## hydroxylated α-cristobalite SiO2(101) (single silanols, 4.9 OH/nm²), band of the bend of MoH bonded to three Cl and O (one mode per cell) at the reacting site after the step O-MoCl4* + SiH4 → O-MoHCl3* + SiH3Cl (earlier: MoCl5 binds at O-H and loses Cl as HCl), 1.6 nm² per periodic cell
GGA-PBEsol results
remark: not checked against measurements; the product may have lower forms
infrared band strength per cell for out-of-plane polarisation: 0.0 km/mol